BaNiC2 (Amm2) / r²SCAN / vibrational free energy (50 K) 68 meV/atom / vibrational free energy (100 K) 65 meV/atom / vibrational free energy (200 K) 53 meV/atom / vibrational free energy (298 K) 32 meV/atom / vibrational free energy (600 K) -69 meV/atom / vibrational free energy (1000 K) -257 meV/atom
LaMg3 (Fm-3m) / r²SCAN / highest phonon frequency 230 cm-1 / mean phonon frequency 160 cm-1 / Debye temperature of the mean phonon frequency 307 K / widest phonon gap 49 cm-1 / zero point energy 29.8 meV/atom / isochoric specific heat at 298 K 0.446 J/(g K)